## orthorhombic Mo3C (Pnma)
r2SCAN meta-GGA results
calculated density: 9.727 g/cm³
⟨d_NN⟩: 2.177 Å
lattice parameter a: 5.578 Å
lattice parameter b: 7.407 Å
c lattice constant: 4.956 Å
mean distance d_avg of the 2 nearest atoms from the Mo site: 2.204 Å

## monoclinic Au2HfSe3 (C2/m)
HSE06 hybrid DFT results
volume: 24.2 Å³/atom

## Ga3N2P (R32), on the lattice of Ga3N2As
r²SCAN+rVV10 results
theoretical bandgap: 2.04 eV

## CuRh2Se4 (Fd-3m), -0.75% biaxial strain in the (100) plane
r2SCAN meta-GGA results
volume: 19.4 Å³/atom